DFT results

- Nb [Im-3m], Rh migration by the interstitial mechanism: r2SCAN (remark: this method missed its lab check) highest transition-state energy, with the substitutional dopant as the zero of energy 3.33 eV